## non-crystalline Al$_{2}$O$_{3}$ with 7.2 F atoms per square nanometre, reaction AlH* + F* + SiH4(g) → AlH2* + SiH3F(g) at a top Al atom (originally bonded to 2 O and 2 F), simulation cell with a 1.11 nm² cross-section parallel to the surface
ωB97M-V//r²SCAN+rVV10 results
remark: not checked against measurements; a state may be metastable; one patch of a glass that a learned potential made; the surface is metastable, as it has a lower form
reaction energy of the ligand's uptake: 1.03 eV